First-principles data

When SrSb2S4 (Cmcm) is calculated with r2SCAN+rVV10, the effective mass of electrons along the crystallographic a axis is 0.17 mₑ, the electron effective mass along the b axis is 0.23 mₑ and the electron mass parallel to the c-axis is 0.61 mₑ.